Calculated properties

## Pr2TiAlO6 (R-3), +1% uniaxial strain along [0001], other dimensions held
DFT-r2SCAN results
net magnetic moment: 0.50 μB/atom